Calculated properties

WSe2, 2D sheet / PBEsol / hole mass (harmonic mean over directions) 0.442 m_e
3C-SiC (F-43m) / rev-vdW-DF2 / hole mass (harmonic mean over directions) 0.498 m_e [experiment: hole mass = 0.45 m_e (3C)]
cubic perovskite AlYO3, P = 7.5 GPa / LDA (VWN) / hole mass (harmonic mean over directions) 0.758 m_e
Zn2GeSiN4 (P2_1), applied [001]–[010] shear of +6.75% / PBE (remark: doubtful) / hole mass (harmonic mean over directions) 0.717 m_e
Ca3SnTi2O9 (Cmmm) / PBEsol / hole mass (harmonic mean over directions) 1.201 m_e
SnTiPb2O6 (Amm2) / PBE (remark: doubtful: the cell's symmetry or starting geometry may have kept it from a lower structure) / hole mass (harmonic mean over directions) 0.635 m_e
AgLi5O2S (P4/mmm), +0.75% [100] uniaxial strain / PBEsol / hole mass (harmonic mean over directions) 1.129 m_e / energy relative to the unstrained cell 0.108 meV/atom / uniaxial stress, positive in tension 0.659 GPa
ordered AlSe0.75S0.25 (P3m1) / rev-vdW-DF2 / hole mass (harmonic mean over directions) 0.461 m_e